First-principles data

Within r2SCAN+rVV10, the (100) surface plane of SnNiRhLaAs in P4/nmm (slab thickness = 6.4 Å) (remark: doubtful: the cell's symmetry or starting geometry may have kept it from a lower structure) is found to have a work function Φ of 3.98 eV. Within r²SCAN, the (110) surface plane of Ca$_{8}$Sr$_{4}$Ba in C2/m (slab thickness = 10.3 Å) is found to have a work function Φ of 2.65 eV. Within r²SCAN, the (110) surface of Y5PtTe4 in I4/mmm (6.0 Å film) is found to have a work function Φ of 3.28 eV. The (010) surface plane of Sc$_{3}$AsTe in P2$_{1}$/m (slab thickness = 5.9 Å) was studied in HSE06, where its work function Φ equals 3.31 eV. The (10$\bar{1}$0) surface plane of Ru$_{5}$W in P$\bar{6}$2m (slab thickness = 16.3 Å) was studied in HSE12s, where its work function Φ equals 4.35 eV. Within HSE12s, the (100) surface plane of ZrSi$_{2}$ in Cmcm (slab thickness = 7.3 Å) is found to have a work function Φ of 4.54 eV. In experiments on ZrSi2 (Cmcm), the work function is 3.95 eV. The (010) surface plane of Zn$_{2}$Ca$_{3}$Si$_{4}$ in C2/m (slab thickness = 4.1 Å) was studied in HSE12s, where its work function Φ equals 3.75 eV. The (10$\bar{1}$0) surface plane of Sn$_{2}$Al$_{3}$RhLa$_{3}$ in P$\bar{6}$2m (slab thickness = 6.4 Å) was studied in r2SCAN+SOC, where its work function Φ equals 3.35 eV. Within r²SCAN, the (100) surface of Ru2Rh3Pt4 in C2/m (21.8 Å film) is found to have a work function Φ of 5.03 eV. A sheet of ZnIn2S4 in R3m (1 layer) was studied in v2-sregTM (remark: doubtful), where its work function Φ equals 4.14 eV. The (001) surface of BaPtGa in P213 (6.8 Å film) was studied in GGA-PBEsol, where its work function Φ equals 2.84 eV. Within HISS, the (11$\bar{2}$0) surface plane of NbTa$_{2}$HfC$_{4}$ in R3m (slab thickness = 4.8 Å) is found to have a work function Φ of 3.92 eV. The (001) surface of Ir8Rh2Co in C2/m (5.8 Å film) was studied in HSE06, where its work function Φ equals 4.94 eV. The (100) surface of HfCo4As2 in P42/mnm (3.5 Å film) was studied in GGA-PBEsol, where its work function Φ equals 4.68 eV. The (110) surface plane of CeSi$_{2}$ in I4$_{1}$/amd (slab thickness = 8.6 Å) was studied in BEEF-vdW, where its work function Φ equals 3.91 eV. Within HSE06, the (001) surface plane of Zn$_{5}$Rh$_{6}$B in Immm (slab thickness = 6.1 Å) is found to have a work function Φ of 4.72 eV. The (001) surface of Hf3TiIn in Cmcm (8.7 Å film) was studied in HISS, where its work function Φ equals 4.04 eV. Within HSE06, the (100) surface plane of TaHfVC$_{3}$ in I4mm (slab thickness = 4.7 Å) is found to have a work function Φ of 3.96 eV. A (001) film of Fe3Pt2 (about 9 Å thick ({100} on the underlying cubic axes), with Co for the outermost Fe) was studied in r²SCAN, where its work function Φ equals 4.37 eV. Within r²SCAN, the (100) surface plane of Fe$_{7}$Mn in I4/mmm (slab thickness = 9.9 Å) (remark: doubtful) is found to have a work function Φ of 4.66 eV. Within HSE06, a (100) film of GaNi$_{4}$Pt$_{4}$ (ca. 8 Å thick, in the ordered crystal's own setting, outermost Ni sites occupied by Co) is found to have a work function Φ of 4.36 eV. The (100) surface of LaPtAuAl5 in Imm2 (8.3 Å film) was studied in TM, where its work function Φ equals 4.20 eV. Within r²SCAN, a (11-20) film of MnFe2Co (about 7 Å thick) (remark: doubtful) is found to have a work function Φ of 4.04 eV. The (101) surface plane of Zn$_{3}$Ni$_{2}$Rh in P4/mmm (slab thickness = 11.0 Å) was studied in AM05, where its work function Φ equals 4.01 eV. The (11-20) surface of RhCo2Al4 in R-3m (10.2 Å film) was studied in HSE12, where its work function Φ equals 4.72 eV. Within GGA-PBEsol, the (001) surface of Ca2LaCu4Ga2 in C2/m (16.1 Å film) is found to have a work function Φ of 2.76 eV. A (100) film of AuPtLaSi$_{2}$ (~11 Å thick, indexed on the ordered crystal's axes) was studied in HSE06, where its work function Φ equals 4.16 eV. Within optB88-vdW, a (010) film of Rh$_{3}$ScY$_{2}$ (film thickness ~14 Å, {110}-oriented with respect to the parent cubic axes) is found to have a work function Φ of 3.68 eV. The (100) surface plane of TiSiNbGe$_{3}$ in C2 (slab thickness = 4.3 Å) was studied in r²SCAN, where its work function Φ equals 4.46 eV. Within WC, the (010) surface plane of Zn$_{2}$CuRh$_{3}$ in Cmmm (slab thickness = 18.9 Å) (remark: doubtful) is found to have a work function Φ of 4.82 eV. Within GGA-PBEsol, the (10$\bar{1}$0) surface plane of Nb$_{6}$C$_{5}$N in P$\bar{3}$1m (slab thickness = 9.2 Å) is found to have a work function Φ of 4.18 eV. A (010) film of AlTi$_{2}$ (thickness ≈ 9 Å) was studied in HISS, where its work function Φ equals 4.53 eV.